Within r2SCAN meta-GGA, Co2Ga2Ge (P-3m1) is found to have an a of 3.952 Å, a length of lattice vector c of 4.908 Å, a density of 8.253 g cm⁻³, a mean nearest-neighbor separation of 2.402 Å, a minimum first-shell distance around Ge of 2.379 Å and a longest Ge–neighbour distance in the first coordination sphere of 2.379 Å. Within HSE06 hybrid DFT, Ag5InF8 (C2/m) is found to have an a of 10.33 Å, a lattice parameter b of 7.518 Å, a length of lattice vector c of 7.247 Å, a density of 5.680 g cm⁻³, a mean nearest-neighbor separation of 2.223 Å and a β (conventional cell) of 123.1 deg. Within GGA-PBEsol, MgGe2 (R-3m) is found to have an a of 3.909 Å, a length of lattice vector c of 14.03 Å, a density of 4.551 g cm⁻³ and a mean nearest-neighbor separation of 2.648 Å. Al4CuIr5 (P4/mmm) was studied in GGA-PBEsol, where its a equals 2.983 Å, its length of lattice vector c equals 14.89 Å, its density equals 14.20 g cm⁻³ and its mean nearest-neighbor separation equals 2.554 Å.